Simulation summary

* wurtzite ZnO (P63mc), Tc substitutional on Zn, charge +3, spin 1, about C3v symmetry, nucleus: Zn with 4 O at 1.95 to 2.09 Å, 3.45 Å from the atom with the most spin, mean of 3 alike: DD-PBE0 on HSE06 geometries (remark: the isotropic part lacks core polarization) isotropic ⁶⁷Zn hyperfine coupling a 3.02 MHz, axial ⁶⁷Zn hyperfine coupling b (A∥ = a + 2b) 0.40 MHz